Calculated properties

With r2SCAN, we obtain for volume diffusion of silicon in molybdenum (remark: this method missed its lab check) an activation energy for diffusion (including any defect formation energy) of 4.24 eV.
Calculations on copper diffusion along the (20-21)[1-210] symmetric tilt grain boundary in hexagonal close-packed ruthenium with r2SCAN (remark: this method missed its lab check) yield a Q ∥ [1-210] (incl. any defect formation) of 3.10 eV, a Q ∥ [10-1-4] (incl. any defect formation) of 4.41 eV, a change in diffusion activation energy from bulk to boundary (direction of lowest activation energy) of -1.64 eV and a segregation-corrected activation energy difference, Qgb + E_seg − Q_bulk (easiest direction) of -2.21 eV.
With r2SCAN, we obtain for volume diffusion of copper in rhodium (remark: this method missed its lab check) an activation energy for diffusion (including any defect formation energy) of 3.44 eV.
Calculations on Si diffusion along the Σ5 (001) twist grain boundary in fcc Ir with PBEsol (remark: the same calculation in r2SCAN missed its lab check) yield a Q ∥ [310] (incl. any defect formation) of 2.30 eV and a Q ∥ [-130] (incl. any defect formation) of 2.30 eV.
With r2SCAN, we obtain for volume diffusion of fluorine in copper (remark: this method missed its lab check) an activation energy for diffusion (including any defect formation energy) of 1.11 eV.